Calculated properties

We ran r2SCAN+rVV10 on a free-standing (100) slab of antipolar orthorhombic (Pbca) Hf0.5Zr0.5O2 with 6 cation layers (alternating Hf/Zr planes, NH replacing O at a coverage of 1 per 27 Å² per side, indexed to a 10.0 × 5.2 × 5.1 Å cell) (remark: not checked against measurements) and found that its bulk-referenced out-of-plane strain between cation planes 1 and 2 (labeled from the surface, two-face average) is 9.4 %, its bulk-referenced out-of-plane strain between cation planes 2 and 3 (labeled from the surface, two-face average) is -0.3 % and its bulk-referenced out-of-plane strain between cation planes 3 and 4 (labeled from the surface, two-face average) is 0.4 %.

When a T-phase (P42/nmc) HfO2 (100) film with 8 layers of metal ions and vacuum on both sides (hkl for a 3.6 × 3.6 × 5.2 Å cell, ε_biax = +1.5%, bare) is calculated with r2SCAN+rVV10 (remark: this method missed its lab check; the film left that phase as it relaxed, and what it became depends on the search), the bulk-referenced out-of-plane strain between cation planes 1 and 2 (labeled from the surface, two-face average) is -36.9 %, the bulk-referenced out-of-plane strain between cation planes 2 and 3 (labeled from the surface, two-face average) is 41.0 %, the bulk-referenced out-of-plane strain between cation planes 3 and 4 (labeled from the surface, two-face average) is -29.1 % and the bulk-referenced out-of-plane strain between cation planes 4 and 5 (labeled from the surface, two-face average) is 35.7 %.

When a free-standing (001) slab of polar orthorhombic (Pca21) ZrO2 with 4 cation layers (polar axis: c, substitution: O → 2 F, substitutions per face per cell: 2, cell area: 27 Å², face labels: by as-cut polarization) is calculated with r2SCAN+rVV10 (remark: not checked against measurements; the film left that phase as it relaxed, and what it became depends on the search), the percentage change from bulk in the separation of cation layers 1 and 2 (labelled from the positively polarised face) is 11.0 %, the percentage change from bulk in the separation of cation layers 2 and 3 (labelled from the positively polarised face) is -7.6 % and the percentage change from bulk in the separation of cation layers 3 and 4 (labelled from the positively polarised face) is 11.0 %.